Calculated properties

According to r2SCAN, MgCr2Pd8 (space group C2/m) has a plasma frequency of 2.73 eV, a rms Fermi velocity of 2.49 ×10⁵ m/s, a resistivity times mean free path of 19.7 ×10⁻¹⁶ Ω m², a lowest plasma frequency of 2.37 eV, a highest plasma frequency of 2.89 eV and a resistivity times mean free path along best axis of 17.4 ×10⁻¹⁶ Ω m².
At the r2SCAN level, Zr4RhSi (space group P4/mcc) shows a plasma frequency of 2.67 eV, a rms Fermi velocity of 2.47 ×10⁵ m/s, a resistivity times mean free path of 19.5 ×10⁻¹⁶ Ω m², a lowest plasma frequency of 2.26 eV, a highest plasma frequency of 3.33 eV and a resistivity times mean free path along best axis of 13.7 ×10⁻¹⁶ Ω m².